DFT results

Formula	Symmetry	System	Method	Remark	IP [eV]
Ga2AlAs3	P31m, No. 157	(10-10) facet, 6.0 Å thick film	LDA	-	5.6
InGa5Te4S2	Cm, No. 8	nanosheet, 2-layer slab	HISS	doubtful	5.9
TaAsO5	-	film, in (100) orientation,, approximately 10 Å thick, indexed in the ordered unit cell, with S on the outermost O sites	HSE06	-	6.9
tristrontium aluminate	I4/mmm, No. 139	(1 0 1) facet, 3.7 Å thick film	HSE06	-	5.8